Computed values

ZrTaNi2P2 (space group Pmn21); r²SCAN; mean atomic volume: 13.4 Å³ per atom
CrB4 (space group Pnnm); r²SCAN; formation energy: -0.27 eV atom⁻¹